First-principles data

Task: estimate the LAK on r²SCAN geometries result for an O atom (bonded to 1 In and 2 Ga; 3.05 Å from the defect) at interstitial H (charge +1; as a hydroxyl; nearest metals Ga at 2.3 Å, Zn at 2.5 Å, Zn at 2.7 Å, In at 2.8 Å and In at 3.5 Å) in amorphous InGaZnO₄ generated with a cooling rate of 270 K/ps (remark: such values missed their lab check; a learned potential made the glass; includes a lasting rearrangement of the glass).
Answer: quadrupole coupling C_Q of ¹⁷O 5.22 MHz